Computed values

We ran hybrid DFT (HSE06) on TlNbOCl$_4$ (No. 5) and found that its theoretical E$_g$ (direct) is 2.97 eV, its theoretical band gap with SOC is 2.59 eV and its theoretical minimum direct band gap with spin-orbit coupling is 2.95 eV.